Simulation summary

With r²SCAN, we obtain for L10 RhTi a colour CIELAB (L*) of 75, a colour CIELAB (a*) of 6, a colour CIELAB (b*) of -1 and a colour CIELAB (C*) of 6.

Calculations on PdBa₃P₄ in Immm, #71 with r2SCAN+rVV10 yield a permittivity at 633 nm (ε1) of 6.1 and a permittivity at 633 nm (ε2) of 5.5.

Calculations on Mg4Ir2InSn in P-6m2 with r²SCAN yield an interband ε2 (3 eV) of 7.4 and an interband ε2 (5 eV) of 7.4.

With r²SCAN, we obtain for SnZn₂Hf in P4/mmm, #123 a mean Bader charge (Hf) of 1.26 e, a mean Bader charge (Zn) of -0.33 e and a mean Bader charge (Sn) of -0.60 e.

Calculations on Sn₃Cu₂Ca₃ in C2/m, #12 with r²SCAN yield a field gradient Vzz (Cu) of 6.39 ×10²¹ V/m², a field gradient's asymmetry (Cu) of 0.32, a quadrupole coupling size (Cu) of 34.0 MHz and a highest NQR line (Cu) of 17.3 MHz.

Calculations on BiAu₂Sc₂ in P4/mbm, #127 with r²SCAN yield a shear modulus of 20.2 GPa, a Young's modulus of 56.5 GPa, a Poisson ratio of 0.40, a density of 10.7 g/cm³, a hydrostatic bulk modulus of 94.1 GPa and a universal anisotropy index of 2.8.

Calculations on FeZnMg₁₄O₁₆ in P4/mmm, #123 with r2SCAN+U yield a nearest neighbours (Mg–O) of 2.06 Å, a nearest neighbours (Fe–O) of 2.10 Å and a nearest neighbours (Zn–O) of 2.10 Å.

Calculations on In₆MgBa₂ in P3̄m1, #164 with r²SCAN yield a permittivity at 633 nm (ε1) of -6.6 and a permittivity at 633 nm (ε2) of 21.

Calculations on Mn₂NbTi in P4/mmm, #123 with r²SCAN yield an interband ε2 (3 eV) of 31 and an interband ε2 (5 eV) of 14.

Calculations on MnYLa₂S₅ in Cmc2₁, #36 with r²SCAN yield a states at the Fermi level per eV per atom of its element (La 5d) of 0.45, a states at the Fermi level per eV per atom of its element (La 4f) of 0.17, a states at the Fermi level per eV per atom of its element (Y 4d) of 0.49, a states at the Fermi level per eV per atom of its element (Mn 3d) of 0.44 and a states at the Fermi level per eV per atom of its element (S 3p) of 0.031.

Calculations on Ir₂CaAs₂ in P4/nmm, #129 with r²SCAN yield a volume of 18.0 Å³/atom.

Calculations on FeMnLi₃O₆ in C2, #5 with r2SCAN+U yield an electron effective mass of 3.50 m_e.